1. O vacancy near the amorphous SiO2/amorphous InGaZnO4 interface, distance to interface 2 = 1.2 Å, in a-InGaZnO4, In coordination number 3: HSE06 (remark: one site in one model; one charge is only metastable; the glass itself may hold the carrier; an unsure charge correction; this method missed its lab check; includes rebonding) optical (vertical) transition level ε_opt(-1→0) with respect to the valence band maximum of amorphous InGaZnO4 1.58 eV, energy gained by relaxing the defect in charge state 0 from the geometry of charge state -1 1.94 eV, 1D configuration coordinate offset ΔQ, charge states 0/-1 30.0 amu^½ Å
2. H_i point defect near the interface of a-Al2O3 on a-InGaZnO4, depth of 0.1 Å in amorphous Al2O3 from interface 2, 1 O neighbor(s) in charge state +1, 1 Ga neighbor(s) in charge state -1: HSE06 (remark: one site in one model; one charge is only metastable; the H stays a proton, with its electrons on the stack's own atoms; this method missed its lab check; includes rebonding) optical (vertical) transition level ε_opt(-1→0) with respect to the valence band maximum of amorphous InGaZnO4 0.45 eV, energy gained by relaxing the defect in charge state 0 from the geometry of charge state -1 2.33 eV, 1D configuration coordinate offset ΔQ, charge states 0/-1 5.5 amu^½ Å
3. interstitial O near the interface of amorphous HfO2 on amorphous InGaZnO4, 0.5 Å into the amorphous HfO2 from interface 1, bonded to 1 O + 1 Zn at charge +2, bonded to 1 Hf + 1 In + 1 Zn at charge -2: HSE06 (remark: one site in one model; its depth differs with its charge; this method missed its lab check; includes rebonding) optical (vertical) transition level ε_opt(+1→0) with respect to the valence band maximum of amorphous InGaZnO4 3.54 eV, energy gained by relaxing the defect in charge state 0 from the geometry of charge state +1 2.52 eV, 1D configuration coordinate offset ΔQ, charge states +1/0 22.4 amu^½ Å